First-principles data

According to detailed balance with unit sticking on r²SCAN+rVV10//rev-vdW-DF2, the NHNH adsorbate on Mo(110) (remark: the same calculation in rev-vdW-DF2 missed its lab check on binding energies) has a log10 of the desorption rate constant in s⁻¹ (200 °C) of -24.5, a log10 of the desorption rate constant in s⁻¹ (300 °C) of -17.2 and a log10 of the desorption rate constant in s⁻¹ (400 °C) of -12.2.